Relaxed structures from a DFT study of the reaction Si-O + CH3OH → Si-OCH3 + H-O of one molecule with one Si-O bond in amorphous La2Si2O7

They can include metastable forms, forms that only their symmetry keeps from distorting, and reference structures, such as a clean host or a free molecule. Many lattices were held, and may come from another functional. Learned potentials proposed many of the starting structures, and made any amorphous part.

A cell of the film after the reaction (1 C, 4 H, 20 La, 71 O and 20 Si atoms), relaxed in r2SCAN+rVV10:
116
Lattice="11.8146 0.2902 0.0813 0.3112 12.132 0.1225 0.0809 0.1179 11.0929" pbc="T T T"
O 6.783 2.411 0.131
Si 0.296 2.511 0.176
O 3.874 8.73 0.25
O 6.515 8.256 0.403
Si 5.037 7.586 0.546
La 8.67 7.184 0.563
O 10.184 8.853 0.705
O 10.892 11.337 0.665
O 10.901 1.988 0.947
H 5.617 4.748 0.951
C 6.657 5.074 1.004
Si 3.454 10.177 0.959
La 3.243 2.92 1.071
O 4.834 10.975 1.147
O 0.917 3.514 1.287
O 7.856 11.39 1.357
La 0.652 5.819 1.476
H 6.592 6.064 1.462
Si 6.797 2.713 1.735
O 7.44 4.247 1.857
O 4.872 7.218 2.139
La 0.757 12.013 2.053
O 5.298 2.521 2.237
O 3.189 5.073 2.194
O 7.804 1.696 2.41
O 1.542 7.57 2.427
O 2.772 9.885 2.428
O 2.707 1.042 2.568
La 9.632 10.325 2.639
H 9.855 3.32 2.685
O 8.32 7.807 2.828
La 6.033 12.189 2.825
Si 4.154 6.028 3.043
O 11.979 10.079 3.061
Si 1.532 8.967 3.16
O 10.749 6.136 3.287
O 10.4 12.292 3.39
O 6.665 9.881 3.489
O 9.553 3.509 3.59
O 5.412 5.192 3.767
La 8.212 5.481 3.971
Si 7.486 8.595 3.989
Si 2.665 0.403 4.073
O 3.556 6.886 4.25
O 1.527 11.835 4.35
La 4.531 9.103 4.413
O 4.243 11.528 4.387
La 8.993 1.521 4.618
O 6.611 0.577 4.739
O 2.008 8.944 4.725
O 6.602 7.583 4.817
Si 11.041 6.096 4.878
O 8.773 9.293 4.864
O 2.662 1.552 5.246
O 4.622 3.212 5.244
Si 5.389 4.64 5.33
O 0.688 5.301 5.296
O 10.898 7.681 5.439
O 9.826 5.316 5.635
O 6.971 4.369 5.651
Si 9.66 8.553 6.015
Si 3.745 2.271 6.204
La 2.418 6.822 6.238
La 0.792 10.453 6.207
Si 6.232 0.553 6.299
O 4.612 5.506 6.444
O 10.736 12.328 6.618
O 4.52 9.148 6.737
O 4.792 1.141 6.811
O 7.583 1.229 6.905
O 10.21 2.726 6.864
O 8.67 7.595 6.865
O 10.304 9.63 7.004
O 6.499 11.093 6.951
La 0.496 3.649 7.101
O 2.94 2.917 7.436
O 1.164 8.38 7.408
Si 10.763 1.363 7.603
La 8.336 4.01 7.657
Si 5.54 9.923 7.692
O 0.508 1.355 7.81
O 2.167 11.028 7.915
La 8.918 11.377 7.944
O 1.172 5.573 8.119
Si 7.764 7.601 8.24
O 6.788 8.944 8.254
O 7.093 6.153 8.377
O 10.332 5.262 8.466
O 3.236 6.879 8.623
La 11.211 7.637 8.636
O 6.329 3.192 8.761
La 4.929 5.15 8.798
O 9.902 0.94 8.9
La 2.624 0.696 8.951
O 4.847 10.555 9.008
La 2.427 9.205 9.241
Si 2.118 5.954 9.415
O 8.853 7.885 9.41
O 6.894 0.614 9.569
O 11.7 9.772 9.689
Si 6.083 2.003 9.837
O 9.05 3.637 10.031
O 11.723 3.719 9.995
Si 10.324 4.605 9.963
O 2.803 4.695 10.134
O 9.175 10.675 10.096
O 4.512 1.854 10.208
O 1.19 6.948 10.309
O 4.992 6.468 10.678
La 6.705 10.594 10.715
Si 10.609 10.213 10.768
O 1.597 1.624 10.905
La 9.019 1.141 11.127
H 7.156 5.181 11.081
O 10.448 5.767 11.099
O 2.457 10.968 11.072

A cell of the film with the gas or its products, at a minimum along the reaction's path (1 C, 4 H, 20 La, 71 O and 20 Si atoms), relaxed in r2SCAN+rVV10:
116
Lattice="11.6534 -0.298 -0.0912 -0.302 11.5676 0.1782 -0.0929 0.1776 11.7196" pbc="T T T"
O 10.642 2.668 0.039
O 0.947 4.791 0.129
La 6.461 5.464 0.173
O 4.782 3.44 0.328
O 1.465 2.245 0.572
H -0.066 9.852 0.572
La 8.271 1.94 0.735
Si 0.39 3.41 0.837
La 9.173 8.56 0.772
O 9.755 11.091 1.116
O 10.754 6.085 1.229
H 1.517 9.338 1.174
O 5.433 7.845 1.32
La 3.085 7.214 1.471
C 0.546 9.715 1.462
O 6.12 1.396 1.616
Si 5.394 2.826 1.684
O 3.15 11.213 1.734
O 6.621 3.863 2.025
H 0.045 8.94 2.049
H 1.591 11.27 1.98
O 7.516 6.521 2.079
O 0.683 10.915 2.206
O 7.595 9.109 2.343
O 0.209 3.806 2.433
Si 10.041 -0.095 2.528
O 3.814 5.36 2.461
Si 6.564 7.843 2.487
O 8.537 0.432 2.809
O 11.052 1.191 2.779
O 9.17 3.079 2.795
Si 10.896 6.419 2.838
O 4.379 2.814 2.99
O 10.12 7.831 2.976
O 2.887 8.927 3.049
Si 3.606 10.378 3.135
Si 10.678 2.744 3.217
O 0.807 6.926 3.388
O 5.163 10.441 3.369
Si 4.065 4.339 3.663
O 10.246 10.337 3.718
La 7.813 4.827 3.772
O 10.283 5.301 3.817
La 6.55 0.69 3.977
O 6.23 7.693 4.067
La 0.717 9.413 4.276
O 2.746 11.152 4.289
La 1.883 1.619 4.438
O 2.699 3.99 4.522
La 8.582 8.945 4.612
O 5.26 4.757 4.664
O 11.162 2.787 4.771
La 0.77 5.176 5.166
O 7.164 2.512 5.541
O 8.219 6.724 5.622
O 8.038 11.129 5.657
O 10.643 8.477 5.779
O 3.466 1.668 5.928
O 0.781 11.075 5.919
O 8.745 4.323 6.176
La 5.759 7.009 6.287
O 5.608 11.138 6.344
O 1.238 7.579 6.407
O 3.432 6.14 6.454
La 9.575 1.479 6.584
O 10.705 6.005 6.601
O 3.607 8.743 6.649
Si 9.054 5.845 6.684
Si 7.37 3.527 6.799
Si 11.339 7.512 6.831
O 0.631 1.59 6.943
La 4.007 3.722 6.89
Si 7.042 10.666 6.88
La 3.409 11.118 6.998
O 6.251 4.629 7.119
Si 2.761 7.461 7.073
O 1.567 3.996 7.191
O 7.257 9.077 7.158
Si 0.206 11.498 7.382
O 10.322 11.046 7.722
Si 0.64 2.921 7.947
O 10.745 3.071 7.908
O 7.889 0.022 7.957
O 8.025 2.764 8.043
O 8.658 6.149 8.203
O 11.247 8.012 8.32
O 1.315 10.933 8.416
O 4.375 1.931 8.747
O 5.201 7.192 8.74
O 2.593 7.304 8.729
La 8.972 8.49 9.049
O 4.685 10.844 9.147
O 3.722 4.863 9.158
O 1.066 2.422 9.419
Si 3.91 6.441 9.408
Si 7.928 0.212 9.593
Si 5.071 0.761 9.608
La 9.404 4.128 9.615
La 1.065 9.195 10.035
O 6.606 1.043 10.104
O 9.16 1.113 10.104
O 10.609 6.03 10.365
O 7.575 10.267 10.358
La 3.006 3.078 10.596
La 5.537 8.908 10.556
O 10.483 9.466 10.571
La 11.37 0.558 10.856
O 7.619 7.651 10.923
O 4.227 0.759 11.034
O 4.086 6.763 10.992
O 7.806 4.04 11.198
O 1.517 11.361 11.229
O 3.39 9.607 11.487
Si -0.054 6.355 11.694
O 1.058 7.525 11.702
Si 2.991 11.139 11.838

A cell of the film with the gas or its products, at a minimum along the reaction's path (1 C, 4 H, 20 La, 71 O and 20 Si atoms), relaxed in r2SCAN+rVV10:
116
Lattice="11.6534 -0.298 -0.0912 -0.302 11.5676 0.1782 -0.0929 0.1776 11.7196" pbc="T T T"
O 10.727 2.584 0.16
O 1.215 4.47 0.173
La 6.559 5.544 0.21
O 4.783 3.506 0.383
H -0.123 8.445 0.403
H 1.436 9.292 0.652
O 1.493 1.942 0.763
La 8.242 2.019 0.814
La 9.184 8.94 0.892
O 9.713 -0.124 1.041
Si 0.497 3.204 0.952
C 0.476 9.038 1.112
O 11.105 5.833 1.218
O 5.405 8.059 1.378
La 3.146 7.387 1.498
O 3.622 11.041 1.485
O -0.172 10.151 1.559
O 6.038 1.432 1.712
Si 5.405 2.906 1.736
H 0.713 8.288 1.881
H 1.739 0.611 1.965
O 6.703 3.876 2.029
O 7.374 6.59 2.264
O 0.377 3.654 2.537
O 3.863 5.552 2.53
O 7.519 9.233 2.481
Si 6.493 7.957 2.578
Si 9.786 0.071 2.666
O 1.973 0.127 2.805
O 9.27 3.157 2.784
Si 10.998 6.325 2.78
O 10.14 7.711 2.827
O 8.346 0.666 3.037
Si 3.093 10.748 2.969
O 10.952 1.168 3.054
O 4.434 2.993 3.068
O 2.629 9.219 3.103
Si 10.736 2.806 3.32
O 0.845 6.943 3.483
O 9.934 10.326 3.632
Si 4.12 4.519 3.724
La 7.894 4.821 3.81
O 10.379 5.242 3.801
La 0.35 9.488 3.918
La 6.333 0.843 4.137
O 6.088 7.955 4.16
O 3.939 11.282 4.201
La 1.891 1.829 4.576
O 2.774 4.143 4.595
O 5.332 4.95 4.705
La 8.472 8.921 4.729
O 11.232 2.873 4.876
La 0.846 5.287 5.298
O 7.153 2.628 5.456
O 8.182 6.703 5.687
O 10.655 8.503 5.707
O 0.99 11.073 5.695
O 8.017 11.107 5.692
O 3.603 1.695 5.907
O 8.797 4.329 6.236
La 5.716 6.982 6.312
La 9.653 1.414 6.505
O 3.362 6.125 6.52
O 1.249 7.644 6.542
O 5.676 11.251 6.464
O 10.694 6.068 6.595
O 3.726 8.69 6.717
Si 7.413 3.517 6.804
Si 9.057 5.855 6.758
Si 11.32 7.585 6.822
O 0.793 1.473 6.942
La 3.466 11.055 6.906
La 4.055 3.735 6.969
Si 7.082 10.678 6.962
O 1.617 3.876 7.231
O 6.3 4.601 7.19
Si 2.778 7.482 7.154
O 7.223 9.076 7.21
Si 0.311 11.366 7.174
O 10.397 10.936 7.364
O 10.809 2.889 7.918
O 8.043 -0.064 8.045
O 8.061 2.638 7.965
Si 0.715 2.776 7.992
O 1.344 10.691 8.227
O 8.7 6.132 8.287
O 11.116 8.037 8.321
O 4.443 2.039 8.701
O 5.252 7.157 8.763
O 2.658 7.338 8.812
La 8.906 8.513 9.121
O 4.772 10.909 9.056
O 3.715 4.882 9.242
Si 5.115 0.827 9.512
O 1.126 2.294 9.475
Si 3.965 6.45 9.49
La 9.472 3.973 9.626
Si 7.97 0.274 9.661
La 1.035 9.107 9.99
O 6.625 1.125 10.069
O 9.196 1.19 10.148
O 10.914 5.662 10.325
La 5.573 8.948 10.504
O 10.428 9.617 10.521
O 7.569 10.366 10.521
La 3.01 3.094 10.652
O 4.167 0.779 10.862
La 11.352 0.405 11.024
O 7.675 7.725 11.01
O 4.251 6.785 11.058
O 7.867 4.102 11.214
O 3.391 9.557 11.213
O 1.511 11.252 11.229
O 1.391 7.186 11.507
Si 0.247 6.059 11.653
Si 3.042 11.08 11.667

A cell of the film with the gas or its products, at a minimum along the reaction's path (1 C, 4 H, 20 La, 71 O and 20 Si atoms), relaxed in r2SCAN+rVV10:
116
Lattice="11.6534 -0.298 -0.0912 -0.302 11.5676 0.1782 -0.0929 0.1776 11.7196" pbc="T T T"
O 10.556 2.643 0.055
O 0.896 4.728 0.09
La 6.423 5.453 0.222
O 1.356 2.185 0.513
O 4.704 3.398 0.459
La 8.21 1.938 0.793
Si 0.318 3.379 0.815
La 9.203 8.601 0.829
H 1.477 9.435 0.95
H -0.134 10.101 1.012
O 9.71 11.11 1.148
O 10.745 6.018 1.244
O 5.41 7.961 1.333
O 3.621 10.413 1.386
H 2.27 1.189 1.541
La 3.088 7.478 1.607
C 0.688 9.743 1.624
O 6.019 1.337 1.79
Si 5.371 2.812 1.797
O 6.697 3.78 1.974
H 0.344 8.804 2.088
O 2.959 0.95 2.204
O 7.39 6.535 2.223
O 0.23 3.731 2.427
O 7.574 9.161 2.358
O 3.804 5.547 2.517
Si 6.512 7.917 2.526
O 1.106 10.755 2.495
Si 9.961 -0.116 2.574
O 11.029 1.114 2.83
O 9.211 3.031 2.783
Si 10.9 6.346 2.844
Si 2.902 10.765 2.823
O 8.457 0.41 2.879
O 10.133 7.767 3.004
Si 10.71 2.675 3.23
O 4.503 3.018 3.174
O 2.725 9.127 3.301
O 0.806 6.851 3.411
Si 4.128 4.56 3.733
O 10.192 10.256 3.68
La 7.85 4.747 3.767
O 10.278 5.246 3.833
La 6.378 0.602 4.083
O 6.126 7.988 4.108
O 3.641 11.334 4.187
La 2.224 1.7 4.34
La 0.577 9.237 4.346
O 2.798 4.12 4.612
O 5.361 5.061 4.65
La 8.562 8.876 4.647
O 11.176 2.762 4.784
La 0.756 5.11 5.219
O 7.098 2.429 5.471
O 8.154 6.633 5.603
O 8.055 11.04 5.664
O 1.046 11.106 5.767
O 10.572 8.399 5.889
O 3.686 1.674 5.962
O 8.709 4.227 6.139
La 5.703 6.992 6.261
O 5.672 10.9 6.304
La 9.635 1.401 6.504
O 3.419 6.098 6.516
O 1.189 7.494 6.495
O 10.642 5.911 6.613
Si 8.987 5.75 6.67
O 3.569 8.676 6.737
Si 7.342 3.413 6.762
O 0.796 1.574 6.913
Si 11.281 7.4 6.903
Si 7.115 10.554 6.918
La 4.002 3.713 7.011
La 3.482 11.042 6.956
O 6.238 4.519 7.112
Si 2.725 7.394 7.156
O 7.344 8.979 7.247
Si 0.349 11.484 7.22
O 1.554 4.009 7.259
O 10.439 11.011 7.438
O 10.755 2.946 7.909
O 7.937 -0.041 7.957
O 8.025 2.646 7.982
Si 0.67 2.86 7.959
O 8.598 6.028 8.195
O 1.352 10.82 8.306
O 11.175 7.869 8.395
O 4.48 2.01 8.802
O 5.18 7.132 8.766
O 2.559 7.217 8.803
O 4.864 10.915 9.024
La 8.942 8.29 9.151
O 3.718 4.821 9.269
O 1.097 2.352 9.428
Si 3.899 6.405 9.496
Si 7.982 0.161 9.592
Si 5.178 0.785 9.573
La 9.371 4.022 9.614
La 1.012 9.134 10.006
O 6.694 1.031 10.147
O 9.226 1.065 10.054
O 10.564 5.993 10.386
O 7.614 10.22 10.371
La 5.563 8.877 10.473
La 3.02 3.004 10.642
O 10.479 9.439 10.658
La 11.363 0.505 10.856
O 3.313 9.523 10.88
O 4.267 0.673 10.954
O 7.624 7.583 11.006
O 4.133 6.749 11.065
O 7.748 4.004 11.171
O 1.535 11.339 11.264
Si 3.06 10.963 11.594
Si -0.064 6.321 11.697
O 1.06 7.483 11.741

A cell of the film after the reaction (1 C, 4 H, 20 La, 71 O and 20 Si atoms), relaxed in r2SCAN+rVV10:
116
Lattice="11.6534 -0.298 -0.0912 -0.302 11.5676 0.1782 -0.0929 0.1776 11.7196" pbc="T T T"
O 10.502 2.789 0.022
O 1.084 7.363 0.147
O 0.971 4.748 0.164
O 4.937 3.501 0.338
La 6.422 5.419 0.312
O 1.201 2.125 0.461
La 8.176 2.039 0.801
Si 0.276 3.391 0.804
La 9.185 8.692 0.779
O 10.691 5.915 1.226
O 9.725 11.119 1.181
H 1.064 0.161 1.266
O 5.38 8.002 1.383
H 3.853 0.953 1.465
La 3.075 7.241 1.512
H 1.211 9.99 1.469
O 3.556 10.761 1.54
O 3.615 1.881 1.647
O 6.095 1.32 1.781
Si 5.247 2.726 1.768
O 6.694 3.728 2.01
C 0.803 10.827 2.039
O 7.372 6.568 2.308
O 0.267 3.71 2.441
O 4.033 5.42 2.409
O 7.578 9.182 2.381
H -0.193 10.558 2.372
Si 9.944 -0.075 2.598
Si 6.493 7.956 2.571
O 9.26 3.076 2.778
Si 10.94 6.388 2.776
O 8.473 0.482 2.905
O 11.058 1.116 2.853
O 10.314 7.895 2.851
Si 3.189 10.426 3.077
Si 10.733 2.673 3.247
O 1.624 11.132 3.166
O 0.866 6.83 3.312
O 2.866 8.889 3.314
O 4.746 3.043 3.379
Si 4.284 4.607 3.768
La 7.867 4.736 3.779
O 10.152 10.329 3.772
O 10.276 5.399 3.854
La 2.488 1.844 3.992
La 6.488 0.734 4.105
O 3.924 11.333 4.148
O 6.108 8.093 4.154
La 0.527 9.206 4.313
O 2.872 4.231 4.543
O 5.443 5.22 4.693
La 8.526 8.906 4.651
O 11.139 2.818 4.806
La 0.754 5.117 5.202
O 7.179 2.5 5.485
O 8.159 6.682 5.604
O 8.022 11.056 5.692
O 3.573 1.7 5.844
O 10.572 8.343 5.822
O 1.02 10.86 5.912
O 8.709 4.297 6.228
La 5.716 7.015 6.324
O 5.633 11.091 6.405
O 1.202 7.499 6.493
La 9.663 1.379 6.566
O 3.428 6.102 6.571
Si 8.989 5.83 6.696
O 10.655 5.916 6.67
Si 7.361 3.439 6.812
O 3.568 8.71 6.795
O 0.693 1.471 6.922
Si 11.294 7.414 6.901
Si 7.059 10.609 6.944
La 3.419 11.117 7.013
La 3.946 3.677 7.076
O 1.509 3.932 7.172
O 6.195 4.472 7.175
Si 2.732 7.41 7.186
O 7.25 9.019 7.235
Si 0.306 11.377 7.296
O 10.392 10.902 7.55
O 7.964 -0.068 8.01
O 8.051 2.635 8.004
Si 0.699 2.777 7.957
O 10.783 2.842 8.045
O 8.579 6.179 8.202
O 11.169 7.965 8.363
O 1.33 10.848 8.44
O 4.37 1.825 8.71
O 5.156 7.051 8.822
O 2.544 7.205 8.835
La 8.936 8.458 9.091
O 4.788 10.767 9.101
O 3.625 4.751 9.302
O 1.254 2.298 9.388
Si 3.858 6.33 9.521
Si 7.931 0.184 9.64
Si 5.103 0.681 9.562
La 9.374 4.104 9.608
O 6.605 1.036 10.095
O 9.154 1.09 10.139
La 1.019 9.094 10.054
O 10.697 5.986 10.331
O 7.574 10.253 10.443
La 5.564 8.805 10.516
La 11.334 0.498 10.723
O 10.506 9.527 10.663
La 3.027 2.936 10.841
O 4.229 0.593 10.964
O 7.66 7.654 10.971
O 4.068 6.674 11.097
O 7.78 4.085 11.158
O 3.326 9.395 11.212
O 1.518 11.21 11.238
Si -0.055 6.305 11.726
Si 3.025 10.908 11.679
